Calculated properties

compound	space group	method	result
Hg2Cd2Te3Se	#25	r²SCAN+rVV10	shear elastic modulus 13 GPa; Young's modulus E 36 GPa
AcB2C(11-23) surface	#166	DFT-r2SCAN	vacuum work function 2.36 eV